Calculated properties

an interstitial phosphorus impurity just beneath the (100) face of copper (P: 1.7 at./nm², strongest-binding site 2.15–4.3 Å deep) was studied in rev-vdW-DF2, where its smallest of the three phosphorus vibration frequencies in the rigid-lattice approximation equals 292 cm-1, its second lowest of the three P normal-mode frequencies in a rigid host equals 343 cm-1 and its frequency ν of the stiffest of the three localized P modes with the host held fixed equals 428 cm-1.